Computed values

aqueous cleavage of the Si-H bond of SiH-H on an edge of a ten-atom cage cut from silicon and capped with H, as on a (100) face (a cluster model of silicon) by OH⁻, 3 added explicit waters, c(etchant) = 1 mol/L, along the associative path by PBE0-D3(BJ)/SMD//B3LYP-D4 (remark: this method missed its lab check; the change with temperature is unreliable) → log10(k_Eyring/s⁻¹) per bond at 80 °C with 1 mol/L etchant 1.1